Computed values

Calculations on GaAl<sub>3</sub>As<sub>2</sub>Sb<sub>2</sub> (Cm) with DFT-LDA yield a bulk modulus B of 64 GPa.